Calculated properties

When the gas-phase reaction Rh(acac)3 + H2 → RhH(acac)2 + Hacac (acac: acetylacetonato) is calculated with r2SCAN-D4//PBE0-D3(BJ) (remark: not checked against measurements), the reaction enthalpy at 298 K is 78.8 kJ/mol. When O vacancy with added N near the amorphous Al2O3/amorphous InGaZnO4 interface (d_int = 2.5 Å (in a-InGaZnO4, from interface #2)) is calculated with TASK (remark: one site in one model; includes a wider rearrangement of the stack; an unsure charge correction; the same calculation in HSE06 missed its lab check), the transition level above valence band of amorphous InGaZnO4 (+3/+2) is 1.13 eV. We ran r²SCAN on an interstitial hydrogen atom next to a silicon substitutional on gallium (H_i–Si_Ga) in monoclinic gallium(III) oxide (charge 0, on the Ga site with 4 O at 1.84 to 1.87 Å, atom: Ga with 1 H at 1.74 Å and 4 O at 1.86 to 1.93 Å, 1.7 Å from the defect) and found that its Bader charge of Ga (ground state) is 1.89 e and its change in the Bader charge of Ga (from the perfect crystal) is -0.02 e. When the gas-phase dissociative ionization e⁻ + GeCl2(C2H4) → GeCl2⁺ + C2H4 + 2 e⁻ is calculated with CCSD(T)//ωB97X-D3(BJ) (remark: not checked against measurements), the thermochemical threshold energy at 0 K is 10.38 eV. We ran r2SCAN+rVV10//PBE0-D3(BJ) on the gas-phase reaction MoOI3 → MoI3 + O (remark: not checked against measurements) and found that its reaction enthalpy at 298 K is 627.2 kJ/mol. We ran LAK on YNi4As2 (P42/mnm) (r2SCAN structure) and found that its product ρλ of resistivity and mean free path (constant mean free path, along a) is 20.7 ×10⁻¹⁶ Ω m², its product ρλ of resistivity and mean free path (constant mean free path, along c) is 12.2 ×10⁻¹⁶ Ω m² and its product ρλ of resistivity and mean free path (constant mean free path, from the conductivity's mean over directions) is 16.8 ×10⁻¹⁶ Ω m². When an In atom (bonded to 5 O at 2.07 to 2.24 Å) in amorphous-phase In2O3 (quenched, defect-free, sample ID 3) is calculated with LAK on r2SCAN geometries (remark: such values missed their lab check, which had only other elements; a learned potential made the glass), the quadrupole coupling C_Q of ¹¹⁵In is 310 MHz. When gaseous Nb(SiH3)Cl4 is calculated with PBE0-D3(BJ), the dipole moment is 0.33 D, the HOMO energy is -7.65 eV, the theoretical HOMO-LUMO gap is 3.94 eV, the zero-point energy is 78.9 kJ/mol, the standard entropy at 298 K is 436 J/(mol K) and the harmonic wavenumber of the strongest infrared band is 842 cm-1. When the third transition state in the aqueous oxidation of the Si-Si bond of SiF-Si at a corner of a ten-atom cage cut from silicon and capped with H, as on a (111) face (a cluster model of silicon) by HO2⁻ (3 further explicit waters, etchant at 1 mol/L, multistep oxidation; at this point: Si-O forms, O-O breaks and H transfer) is calculated with ωB97M-V/SMD//B3LYP-D4, the intrinsic atomic orbital charge on the central Si is 1.12 e and the intrinsic atomic orbital charge on the leaving Si is -0.22 e. When an O atom (bonded to 3 In and 1 Zn; 3.55 Å from the defect) at interstitial H (charge -1; as a hydroxyl; nearest metals In at 2.4 Å, Zn at 2.5 Å, In at 2.5 Å, In at 2.8 Å and In at 2.9 Å) in non-crystalline In–Ga–Zn oxide with [In]:[Ga]:[Zn] = 4:1:1 is calculated with HSE06 on r2SCAN geometries (remark: such values missed their lab check; a learned potential made the glass; metals trap two of the electrons, and in HSE06 such forms are almost never as stable as charge +1; includes a lasting rearrangement of the glass), the quadrupole coupling C_Q of ¹⁷O is 2.65 MHz. We ran scalar-relativistic CCSD(T) on an isolated pair of neutral Cr and Bi atoms (lowest electronic state found, relative to the separate atoms) (remark: not checked against measurements) and found that its interaction energy (1 Å apart) is 200.7 eV. When the perovskite compound SrHfO3 (Pnma phase, (001) film biaxially strained by +2%, pseudocubic setting with a ≤ b) is calculated with GGA-PBEsol (remark: the same calculation in r2SCAN+rVV10 missed its lab check; r2SCAN+rVV10 missed a lab check of how strain shifts anatase's soft mode), the soft-mode frequency along a is 109 cm-1, the soft-mode frequency along b is 109 cm-1, the soft-mode frequency along c is 114 cm-1, the soft-mode share of the ionic permittivity along a is 0.28, the soft-mode share of the ionic permittivity along b is 0.28 and the soft-mode share of the ionic permittivity along c is 0.34. When scission of SiF3N(CH3)2* into SiF2N(CH3)2* and F* on the (100) face of the δ phase of Ni2Si terminated by Ni (axes b < a < c) is calculated with harmonic transition-state theory on r2SCAN+rVV10//rev-vdW-DF2 (remark: the same calculation in rev-vdW-DF2 missed its lab check on barriers), the log10 of the forward rate constant in s⁻¹ (200 °C) is 1.2, the log10 of the forward rate constant in s⁻¹ (300 °C) is 3.1, the log10 of the forward rate constant in s⁻¹ (400 °C) is 4.4, the log10 of the backward rate constant in s⁻¹ (300 °C, per site at unit coverages) is 2.2 and the log10 of the reaction probability per collision from the gas (300 °C) is -3.7. When a C atom (in a molecule with no bond to the surface; bonded to H, O and 2 C) of intact adsorbed iPrOH on hydroxylated α-Al2O3(0001), with 15.3 bridging OH per nm² (coverage 0.73 per nm²) is calculated with r2SCAN ΔSCF on r2SCAN+rVV10 geometries, the core-level C 1s binding energy (from the vacuum level of the adsorbate-free surface, calibrated to one measured line) is 291.17 eV. When Zn(Me-amd)(C2H5) adsorbed on Ir(111) (Me-amd: N,N'-dimethylacetamidinate) is calculated with r2SCAN+rVV10//rev-vdW-DF2 (remark: the same calculation in rev-vdW-DF2 missed its lab check), the adsorption energy (negative if bound) is -3.61 eV and the formation energy (against Zn(s), CH4(g), NH3(g) and H2(g)) is 3.90 eV. When rutile TiO2 with 1 Ti replaced by Al and 1 interstitial hydrogen in a supercell of 8 formula units ((110) epilayer commensurately strained on MoO2, most stable atomic arrangement identified, sp. gr. P1) is calculated with GGA-PBEsol (remark: not checked against measurements), the theoretical band gap is 2.34 eV. When an interstitial oxygen atom next to a vacant silicon site (O_i–Va_Si) in beta-silicon nitride (P6_3/m, No. 176) (charge +3, spin 1/2, about C1 symmetry, nucleus: Si with 4 N at 1.71 to 1.89 Å, 2.91 Å from the atom with the most spin) is calculated with PBEsol on HSE06 geometries, the net spin on the atom (in its Voronoi cell) is 0.013 electrons. When a single O2 molecule in an interstitial position in low-density (5.53 g/cm³) amorphous InGaZnO4 (site next to a void, relaxing at q = 0 to triplet O2 with no O–metal bonds) is calculated with r²SCAN (remark: a learned potential made the glass; not checked against measurements, and a related check on crystals missed; one site in one model), the effective correlation energy U is -0.29 eV. We ran HSE06+rVV10 on r2SCAN+rVV10 geometries on free-standing monolayer 1H-MoS2 with one Re_Mo substitutional defect and one adsorbed Ir atom (remark: the same calculation in r2SCAN+rVV10 missed its lab check) and found that its binding energy (at its deepest site, against the free atom, positive if bound) is 4.07 eV, its energy relative to the free atom (at the transition state for passing through) is -1.14 eV, its energy relative to an adatom on the pristine sheet (at its deepest site) is -1.04 eV and its energy relative to an adatom on the pristine sheet (at the transition state for passing through) is 1.89 eV. We ran ωB97M-V/C-PCM//B3LYP-D4 on neutral Si–N hydrolysis of Si(NH2)2F-NHSiH3 (Si3N4 cluster model) in water (no further explicit waters, etchant at 1 mol/L, associative path) (remark: this method missed its lab check; probably overstates the barrier, as another protonated group would leave first; ωB97M-V's Si-N barriers are far below those from measured etch rates) and found that its Gibbs energy barrier at 25 °C (largest rise from the reactants or any minimum reached first) is 122.8 kJ/mol and its log10 of the Eyring rate per bond in s⁻¹ (25 °C, in pure water) is -8.7. When a lattice Si atom given an initial recoil energy in ordered Si0.5Ge0.5 (F-43m, No. 216) (primary knock-on atom with 4 bonds to Ge, initial kinetic energy 11.9 eV, directed along [-1 1 0.2], 43° from head-on with a bonded neighbor, aimed 0.5 Å wide of the Si atom 3.9 Å ahead, one 144-atom simulation at 0 K) is calculated with r2SCAN molecular dynamics, the distance of the struck atom from its site (at 36.31 fs) is 2.43 Å, the distance of the struck atom from its site (at 55.95 fs) is 3.22 Å, the distance of the struck atom from its site (at 83.05 fs) is 3.76 Å, the distance of the struck atom from its site (at 122.8 fs) is 4.25 Å, the distance of the struck atom from its site (at 187.38 fs) is 5.02 Å and the distance of the struck atom from its site (at 276.81 fs) is 4.90 Å. We ran rev-vdW-DF2 on CH2C(C)C(CH2)O/Ru(10-11) and found that its net Bader charge on the adsorbate is -1.37 e, its work function change on adsorption (one adsorbate per 0.93 nm²) is -0.47 eV and its highest harmonic wavenumber of the adsorbate is 3021 cm-1. We ran r2SCAN-D4//PBE0-D3(BJ) on the gas-phase reaction ZnMe(NHMe) → ZnHMe + HN=CH2 (remark: not checked against measurements) and found that its activation enthalpy at 298 K (one step) is 160.8 kJ/mol. When an aluminum substitutional (Al_W) in tungsten (W) is calculated with GGA-PBEsol (remark: this method missed its lab check), the isotropic principal value of the elastic dipole (positive if it expands the crystal) is -2.8 eV. When gaseous Rh(NMe2) (name: (dimethylamido)rhodium) is calculated with B2GP-PLYP-D3(BJ)//ωB97X-D3(BJ) (remark: not checked against measurements), the vertical ionization energy is 6.82 eV, the vertical electron affinity is 0.51 eV, the adiabatic electron affinity is 0.58 eV and the anion vertical detachment energy is 0.71 eV. We ran HSE on an antimony substitutional on arsenic (Sb_As) in aluminum arsenide (AlAs) (atoms exchanged with reservoirs of the pure elements) (remark: not checked against measurements) and found that its formation energy with Fermi level in mid gap is 0.92 eV, its most stable charge with Fermi level in mid gap is 0.00 e and its formation energy with Fermi level at valence band top (charge 0) is 0.92 eV. When the reaction Hf-O + HF → Hf-F + H-O of one molecule with one Hf-O bond in vitreous HfO2 (one representative scissile bond (2.25 Å), attacked Hf centre bound to 7 O, leaving-group O bound to 4 Hf at 94°, 102° and 125° to the scissile bond) is calculated with PBE0-D3(BJ) on r2SCAN+rVV10 geometries (remark: a learned potential made the glass; the molecule splits at another bond first), the theoretical gap of the cell at Γ (in the product) is 6.45 eV. When the unimolecular gas-phase decomposition of Ti(OH)4 to Ti(OH)3 + OH is calculated with r2SCAN-D4//ωB97X-D3(BJ) (remark: not checked against measurements), the bond dissociation energy at 0 K is 4.66 eV. When O⁺ fragment ion production via e⁻ + LuOF → LuF + O⁺ + 2e⁻ in the gas phase is calculated with B2GP-PLYP-D3(BJ)//ωB97X-D3(BJ) (remark: not checked against measurements), the thermochemical threshold energy at 0 K is 18.71 eV. We ran HSE on Nb on Mo's site beside N on S's site in free-standing monolayer 2H-MoS2 (remark: not checked against measurements) and found that its binding energy (positive if they attract) (between neutral defects) is 0.42 eV. We ran RPBE//rev-vdW-DF2 on the fragmentation of Si(CH3)2(OC(CH3)(CHC(CH3)(O))) adsorbed on Mo(110) into the surface species Si(CH3)2 and 2,4-pentanedionate (acac: acetylacetonate) and found that its activation barrier from the adsorbed reactant is 0.07 eV. When a C atom (bonded to 3 H and N; one of 10 alike) of intact adsorbed Ta(NMe2)5 on clean Si(100)-p(2×2) with buckled dimers (surface concentration Γ = 0.85 nm⁻²) is calculated with r2SCAN on r2SCAN+rVV10 geometries (remark: partly dissociated, with a bond stretched by over 18%; at best metastable, as a reacted form is lower), the Bader charge of C (ground state) is 0.33 e, the Bader charge of C (with the core hole, counting its charge) is -0.79 e, the adsorbate's gain of Bader electrons with the core hole (which overstates the charge transfer) is 0.23 and the range of the initial-state C 1s shifts over the like atoms (highest less lowest) is 1.19 eV.